Computed values

| Compound | Space group | Theory | Result | measured |
|---|---|---|---|---|
| intermetallic HfPd | #129 | HSE06 | lowest optical-branch frequency at the BZ center (negative for an imaginary mode) 106.5 cm-1 | - |
| NbWS3Se | #156 | rVV10 | lowest optical-branch frequency at the BZ center (negative for an imaginary mode) 21.63 cm-1 | - |
| CaO | P63/mmc | PBEsol | lowest optical-branch frequency at the BZ center (negative for an imaginary mode) 181.4 cm-1; mean high-frequency relative permittivity 3.933; directionally averaged long-wavelength refractive index 1.983; double refraction (ne − no) 0.048 | CaO (NaCl type, Fm-3m): electronic permittivity = 3.28; CaO (lime, Fm-3m): refractive index = 1.838 (at 589 nm) |
| In2NiCu | P4/mmm | PET-OMat-S (machine-learned potential) | lowest optical-branch frequency at the BZ center (negative for an imaginary mode) 88.46 cm-1 | - |